Computed values

- LuHOSe (space group No. 11): DFT-PBEsol theoretical bandgap energy 2.0 eV
- Sb₂Te₃ (space group No. 164): HSE12s theoretical bandgap energy 0.5 eV; vs measured: Sb2Te3 (tetradymite, R-3m): band gap 0.3 eV (298 K)
- Pd2CuIn (space group P3m1), (11-20) surface, 5.8 Å film: DFT-PBEsol theoretical bandgap energy 0.0 eV
- Co₂B (space group No. 139): hybrid DFT (HSE06) theoretical bandgap energy 0.0 eV; vs measured: Co2B (I4/mcm): band gap 0 eV (a metal, no gap)
- PtKRbTe₂ (space group No. 44): hybrid DFT (HSE06) theoretical bandgap energy 1.6 eV
- Cu₆La₂Sr (space group No. 191), (10-10)-oriented surface, 6.4 Å thin film: HSEsol theoretical bandgap energy 0.0 eV
- AgYS₂ (space group No. 10), (1 0 0)-oriented surface, 19.4 Å thin film: DFT (LDA) theoretical bandgap energy 1.8 eV
- Ti3TaCoAl5 (space group P4mm): DFT (r2SCAN) theoretical bandgap energy 0.0 eV
- FeTaTe₂ (space group No. 156), 2D sheet, N = 2 layers: HSE06+D3(BJ) (remark: doubtful: the cells may be in different spin or electronic states, so their differences needn't come from the stated change) theoretical bandgap energy 0.0 eV
- Ga8Te5Se2S (space group Pm): GW (G0W0@r²SCAN) theoretical bandgap energy 1.4 eV
- Mo₂W₂Nb₃ (space group No. 166), (10-11)-oriented surface, 11.5 Å thin film: optPBE-vdW theoretical bandgap energy 0.0 eV
- In₃PtSc₄ (space group No. 123), (1 1 0)-oriented surface, 6.8 Å thin film: hybrid DFT (HSE06) theoretical bandgap energy 0.0 eV
- TiZr₂S₃Se₃ (space group No. 8), 2D sheet, 1 monolayer: HSE06+D3 theoretical bandgap energy 1.0 eV
- LaPtSbO6 (space group P312), (11-20) surface, 7.9 Å film: DFT (r2SCAN) theoretical bandgap energy 1.0 eV
- Ti₄MgO₈ (space group No. 216), (0 0 1)-oriented surface, 8.4 Å thin film: BEEF-vdW theoretical bandgap energy 0.0 eV
- FeP4, (110) film, about 9 Å thick, with As for the outermost P: DFT (r2SCAN) theoretical bandgap energy 0.8 eV
- Cu2CoPbSe4 (space group Fmm2): DFT (r2SCAN) theoretical bandgap energy 0.0 eV
- V6Ga2C (space group I4/mmm), (101) surface, 4.4 Å film: PBEsol+DMFT theoretical bandgap energy 0.0 eV
- BaMgAgGa (space group R3m), (11-20) surface, 9.4 Å film: DFT-PBEsol theoretical bandgap energy 0.0 eV
- Pd4In3Al (space group P4/mmm): hybrid DFT (HSE06) theoretical bandgap energy 0.0 eV
- Na₄Rb₂Cs₂Se₃S (space group No. 107): hybrid DFT (HSE06) theoretical bandgap energy 3.0 eV
- Rh4Pt5 (space group I4/mmm), (100) surface, 8.2 Å film: r²SCAN+D3(BJ)-ATM theoretical bandgap energy 0.0 eV
- Y₄CS₃ (space group No. 139): vdW-DF3-opt2 theoretical bandgap energy 0.0 eV
- ScSbSe (space group P4/nmm), (110) surface, 8.0 Å film: HISS theoretical bandgap energy 0.0 eV
- RhZr₄Ge (space group No. 97), (1 0 0)-oriented surface, 13.1 Å thin film: rev-vdW-DF2 theoretical bandgap energy 0.0 eV
- Al₃In₂PdY₃ (space group No. 189): hybrid DFT (HSE06) theoretical bandgap energy 0.0 eV
- RhCaSiN (space group No. 129): HISS+SOC theoretical bandgap energy 0.0 eV
- MgSc2SnO6 (space group P-3m1), (10-10) surface, 11.6 Å film: HSEsol theoretical bandgap energy 2.7 eV
- SnTiSe₄ (space group No. 12), 2D sheet, N = 4 layers: HSE06+D3(BJ) theoretical bandgap energy 0.0 eV
- PtVNb₆ (space group No. 139), (1 0 0)-oriented surface, 9.1 Å thin film: hybrid DFT (HSE06) theoretical bandgap energy 0.0 eV
- RuMgO₄ (space group No. 88): hybrid DFT (HSE06) (remark: doubtful) theoretical bandgap energy 0.9 eV
- LaAu4AgGa2 (space group R-3m), (11-20) surface, 8.9 Å film: DFT (r2SCAN) theoretical bandgap energy 0.0 eV